We ran DFT (r2SCAN) on L21 AlCuAu2 and found that its magnetic moment is 0.00 μB per atom.